When wurtzite-stannite copper cadmium germanium sulfide is calculated with HSEsol, the computed band gap is 1.75 eV. When it is measured, the band gap is 2.05 eV (orthorhombic).